perovskite strontium hafnium sulfide was studied in r2SCAN+rVV10, where its energy required to release solid S equals 2.09 eV/atom and its mass fraction released as S in the first step equals 8.8 %.
Within PBE, lithium tungsten oxide (Li2WO4) (I-42d) is found to have a formation energy per atom of -2.27 eV/atom. Experiment gives Li2WO4 (trigonal, R-3) a formation enthalpy of -1604 kJ/mol.